Formula  Space group  Case  Functional  Remark  Result
4H-carborundum  -  Si$_\text{C}$–O$_\text{i}$ complex, 4H polytype, charge +1, spin 1/2, on the quasi-cubic site of C, about C1 symmetry, nucleus: Si with 1 O at 1.63 Å and 3 Si at 2.12 to 2.28 Å, part of the defect and with the most spin  r2SCAN on HSE06 geometries  this charge is never the stable one  net spin within the atom's Voronoi cell 0.337 electrons
HfO2  Pca21  La on Hf's site, charge 0, spin 1/2, about C1 symmetry, nucleus: La with 8 O at 2.29 to 2.97 Å, part of the defect, 2.32 Å from the atom with the most spin  hybrid DFT (HSE06)  a lower, rearranged state exists; the electron may be partly the host's own  net spin within the atom's Voronoi cell 0.031 electrons; s-orbital spin population in the atom's PAW sphere 0.004 electrons; p-orbital spin population in the atom's PAW sphere 0.020 electrons; N$_{d}$↑ − N$_{d}$↓ in the atom's PAW sphere 0.006 electrons; f-orbital spin population in the atom's PAW sphere 0.005 electrons
diamond cubic Si  Fd-3m  Se on Si's site next to interstitial F, charge 0, spin 1/2, about Cs symmetry, nucleus: Se with 3 Si at 2.41 to 2.42 Å and 1 F at 2.50 Å, part of the defect, 2.42 Å from the atom with the most spin  PBEsol on HSE06 geometries  probably depends on the cell's size; sensitive to the k-mesh  net spin within the atom's Voronoi cell 0.034 electrons
HfZrO4  Pc  La on Zr's site next to Sc on Hf's site, polar orthorhombic phase, Hf and Zr in alternate (001) planes, charge -1, spin 1/2, about C1 symmetry, nucleus: La with 8 O at 2.30 to 2.93 Å, part of the defect, 2.31 Å from the atom with the most spin  r2SCAN on HSE06 geometries  this charge is never the stable one  net spin within the atom's Voronoi cell 0.034 electrons